Calculated properties

The reaction C2H5* + H* → C2H6(g) (recombinative desorption) at two top atoms that face each other across a trough (Ga-C2H5 and P-H) on otherwise clean GaP(110) (1.25 nm² supercell) was studied in rev-vdW-DF2//r2SCAN+rVV10 (remark: r2SCAN+rVV10 missed its lab check on barriers), where its activation energy E_a equals 1.15 eV and its reverse barrier height measured from the adsorbed product state equals 1.67 eV.
Within HSE06, a Ge-on-Y substitution neighboring a Hf-on-Y substitution in cubic yttrium oxide [Ia-3] (charge -1, spin 1/2, on the Y site with 6 O at a mean 2.28 Å and the Y site with 6 O at a mean 2.28 Å, about C1 symmetry, nucleus: O with 1 Hf at 2.05 Å and 2 Y at 2.26 to 2.27 Å, 3.18 Å from the atom with the most spin) (remark: the sign means little, as η is near 1) is found to have an eQV_zz/h at the ¹⁷O nucleus of 0.97 MHz and a quadrupole asymmetry parameter of 0.92.
Within HSE06 on r2SCAN geometries, an O atom (bonded to 4 In; 3.40 Å from the defect) at an O vacancy holding one H (charge +1; as H on metal; the missing O was bonded to 4 In; nearest metals In at 2.0 Å, In at 2.3 Å, In at 2.4 Å, In at 2.5 Å and In at 3.3 Å) in amorphous indium gallium oxide with an atomic In:Ga ratio of 2:1 (remark: such values missed their lab check; a learned potential made the glass; includes a lasting rearrangement of the glass) is found to have a ¹⁷O C_Q of 2.02 MHz.
An O atom (bonded to 3 In at 2.04 to 2.13 Å) in non-crystalline In2O3 (pristine structure from quench run 7) was studied in LAK on r2SCAN geometries (remark: such values missed their lab check; a learned potential made the glass), where its ¹⁷O C_Q equals 4.79 MHz.
Sb occupying Si sites at the coincidence-lattice interface of B20-structured CoSi(001) against N-terminated TiN(111) (solute occupying an Si site 1.7 Å from the interface plane, one per 1.15 nm², surface cells matched 6:15, rotated by 0°, TiN strained 1.5% and -2.4%) was studied in r2SCAN (remark: not checked against measurements; an idealized interface, with no sites tried inside the TiN; r2SCAN probably overstates its magnetism; may not be fully relaxed; the host has moments that may be an artifact; the interface was relaxed in a higher electronic state), where its ΔE_seg from a substitutional site in bulk CoSi (negative = attractive) equals -1.04 eV.
Within harmonic transition-state theory on rev-vdW-DF2, the reaction SiCl4* → SiCl3* + Cl* on Si-terminated tetragonal WSi2(112) precovered with 9.6 CO per nm² (surface cell area 1.24 nm²) (remark: this method missed its lab check on clean surfaces' barriers; the layer has a lower arrangement that the search missed; the barrier may be too high, as the path starts above the reactants' lowest state; the surface itself rearranges; counts from the reactant's rearranged layer; the top may be too high, as its layer is in a higher form than the reactant's; the search may have missed a lower arrangement of the layer; may include a further rebuilding of the surface; the layer is metastable; the barrier may be too low, as DFT didn't follow the whole path; may be too fast, as any rise to the separated fragments isn't counted) is found to have a decadic logarithm of the reactive sticking coefficient at 300 °C in the absence of blocking by the layer of -14.2.
In at the coincidence-site interface formed by Mo(110) and 3C-SiC(111) with Si termination (interfacial solute density of one atom per 0.84 nm², 6:5 surface cells in coincidence at 19.5°, SiC side strained by 2.3% and 0.2%) was studied in r2SCAN (remark: not checked against measurements; an idealized interface, with no sites tried inside the SiC), where its surface segregation energy E_seg^surf relative to substitution in bulk Mo, solute on the Mo fracture surface (negative if bound) equals -2.36 eV.
As on O's site in monoclinic HfO2 [P21/c] (threefold O site, charge +1, As relaxed off the site, like an interstitial beside a vacancy, no free-carrier scattering, 1e20 defects/cm³, averaged over directions) was studied in r2SCAN + T-matrix and Boltzmann transport (remark: this method missed its lab check on dopants that give free carriers; the defect's scattering is probably a little low; the host's anharmonic force constants fit less well than usual), where its phonon thermal conductivity at 200 K equals 12.9 W/mK, its phonon thermal conductivity at 400 K equals 7.40 W/mK and its phonon thermal conductivity at 600 K equals 5.37 W/mK.